Crystal & Space group & Case & Functional & Remark & Result \\
\hline
α-cristobalite SiO2(101) surface with 4.9 single silanol groups per nm² & - & Br atom (in a molecule with no bond to the surface; bonded to 3 F) of intact adsorbed BrF3, adsorbate coverage of 0.61 per nm² & r2SCAN on r2SCAN+rVV10 geometries & - & Q_Bader of Br (ground state) 1.54 e \\
TiSi & Pnma, #62 & Br at an interstitial site (Br_i), lowest-energy site, Br kicks out Si and occupies its site, Br coordinated by 5 Ti and 2 Si, host Si displaced off-lattice & r²SCAN & - & Bader charge on Br -0.92 e; volume of the Br atom's Bader basin 19.7 Å³ \\
bare cubic TaN(100), distorted & - & Br atom (bonded to Ta of the surface; one of 2 alike) of reacted Br2 (split into 2 × Br (on Ta)), coverage 0.65 per nm² & r2SCAN on r2SCAN+rVV10 geometries & the thin slab distorts; the surface is metastable, as it has a lower form; other products may be lower & Q_Bader of Br (ground state) -0.61 e; Bader charge of Br with the core hole (hole charge included) 0.02 e; extra electrons in the adsorbate's Bader volumes with the core hole relative to the ground state (overestimate of charge transfer) 0.41 \\
additional Br atom in a-Ru50Ta50 & - & in one cell, at the most stable site, with nearby atoms Ru 2.43, Ru 2.49, Ta 2.50, Ru 2.63, Ta 2.65, Ta 2.72, Ta 3.20 Å away & r²SCAN & a most stable site has a host atom moved to another place, and a lower one may have been missed; a learned potential made the glass & Bader charge on Br -0.67 e; approximate volume change per added Br atom 20.5 Å³; maximum atomic displacement in the host (occurring for Ru) 3.35 Å \\
an extra Br atom in amorphous MoN & - & in one cell, at the most stable site, with nearby atoms Mo 2.49, Mo 2.54, Mo 2.57, N 2.64, Mo 2.81, N 2.83, N 2.83, N 2.86 Å away & r²SCAN & a most stable site has a host atom moved to another place, and a lower one may have been missed; a learned potential made the glass & Bader charge on Br -0.46 e; approximate volume change per added Br atom 13.4 Å³; Br-induced change in total cell magnetization 0.83 μ_B; maximum atomic displacement in the host (occurring for N) 2.86 Å \\
TiAl & P4/mmm & interstitial Br, most stable site, Br next to 2 Al and 4 Ti, host Al displaced off the lattice sites & r²SCAN & run without spin, though r2SCAN would give the crystal moments & Bader charge on Br -1.32 e; volume of the Br atom's Bader basin 20.3 Å³ \\
Cu & Fm-3m & Br migration by the interstitial mechanism, on the way Br takes a site of Cu and pushes that atom out, at the highest saddle for diffusion in three dimensions, Br next to 12 Cu, host Cu displaced off the lattice sites & r²SCAN & - & Bader charge on Br -0.45 e; volume of the Br atom's Bader basin 17.0 Å³ \\